Compound, Space group, System, Theory, Result
monoclinic BaNa2O6Si2, P21, p-type conduction, r2SCAN + SOC, Seebeck coefficient at 900 K and a carrier concentration of 1e+18 cm⁻³ 831 uV/K; Seebeck coefficient at 900 K and a carrier concentration of 1e+19 cm⁻³ 633 uV/K; Seebeck coefficient at 900 K and a carrier concentration of 1e+20 cm⁻³ 435 uV/K; Seebeck coefficient at 900 K and a carrier concentration of 1e+21 cm⁻³ 240 uV/K
monoclinic Ca3P14Si8, P21/c, -, DFT-r2SCAN, electronic dielectric constant 9.77; vibrational part of the static dielectric constant 4.06; refractive index n 3.13; double refraction 0.134; sub-bandgap reflectance 0.265; electronic part of the polarisability (αel) 91.8 Å³ per formula unit